Calculated properties

DFT-r2SCAN run on Pd13V3 (Amm2, orthorhombic) finished: average net Bader charge per V atom = 1.25 e, average net Bader charge per Pd atom = -0.29 e
r2SCAN shifted to the HSE06 gap run on MgAu2F8 (I-4) finished: photon energy hν at the 1 per micron onset of direct absorption = 4.46 eV, theoretical absorption threshold measured from the band-gap energy = 0.09 eV, photon energy hν at the 10 per micron onset of direct absorption = 4.80 eV, direct-transition absorption coefficient α(589 nm) = 0.00 per μm, maximum theoretical PV efficiency for a 0.5-micrometer-thick absorber (direct absorption only) = 0.0 %